Calculated properties

## Si adatom on the Si-terminated (112) surface of C11b MoSi2, most stable of the surface-atom displacements tried in the original surface cell
DFT (PBEsol) results
remark: not checked against measurements; may depend on the cell's size; this form of the face wouldn't be stable in equilibrium; may not be converged with the cell's size
effective formation energy, measured from the perfectly stoichiometric bulk crystal at 300 °C: 0.14 eV